DFT results

1. rhombohedral Al4InAsSb4(11-20) [R3m, No. 160], 8.7 Å film: DFT-r2SCAN surface energy σ 0.6 J/m2